DFT results

crystal & system & method & remark & quadrupole coupling C_Q of ¹⁷O [MHz] & field-gradient asymmetry η \\
\hline
amorphous InGaZnO4 & O atom (bonded to 2 Ga and 1 Zn; 3.84 Å from the defect) at an O vacancy holding two H (charge +2; as one H on metal and a hydroxyl; the missing O was bonded to 2 Ga and 1 Zn; nearest metals Ga at 1.8 Å, Ga at 1.9 Å, Zn at 2.5 Å, Zn at 3.9 Å and Ga at 3.9 Å) & r²SCAN & such values missed their lab check; a learned potential made the glass & 4.59 & 0.87 \\